Simulation summary

LaMg14Ni (space group Amm2) was studied in r²SCAN, where its mean Bader basin volume (La) equals 29.6 Å³, its mean Bader basin volume (Mg) equals 19.7 Å³ and its mean Bader basin volume (Ni) equals 46.9 Å³.
AuMoTa2 (space group P4/mmm) was studied in r²SCAN, where its mean Bader basin volume (Ta) equals 15.0 Å³, its mean Bader basin volume (Mo) equals 17.2 Å³ and its mean Bader basin volume (Au) equals 21.4 Å³.
Within r²SCAN, o-Zr3N4 is found to have a mean Bader basin volume (Zr) of 10.8 Å³ and a mean Bader basin volume (N) of 13.6 Å³.
Within r²SCAN, SnTb2S5 (space group Pbam) is found to have a mean Bader basin volume (Tb) of 15.8 Å³, a mean Bader basin volume (Sn) of 14.6 Å³ and a mean Bader basin volume (S) of 24.3 Å³.
NiHfBC (space group P4/nmm) was studied in r²SCAN, where its mean Bader basin volume (Hf) equals 11.3 Å³, its mean Bader basin volume (Ni) equals 10.8 Å³, its mean Bader basin volume (B) equals 6.3 Å³ and its mean Bader basin volume (C) equals 13.1 Å³.
LaRh3Cu2 (space group P6/mmm) was studied in r²SCAN, where its mean Bader basin volume (La) equals 20.2 Å³, its mean Bader basin volume (Rh) equals 18.0 Å³ and its mean Bader basin volume (Cu) equals 12.4 Å³.
LaRu2PdGa4 (space group R-3m) was studied in r²SCAN, where its mean Bader basin volume (La) equals 23.5 Å³, its mean Bader basin volume (Ru) equals 20.0 Å³, its mean Bader basin volume (Pd) equals 15.7 Å³ and its mean Bader basin volume (Ga) equals 15.2 Å³.
half-Heusler SnNiU was studied in r²SCAN, where its mean Bader basin volume (U) equals 22.5 Å³, its mean Bader basin volume (Ni) equals 16.8 Å³ and its mean Bader basin volume (Sn) equals 26.3 Å³.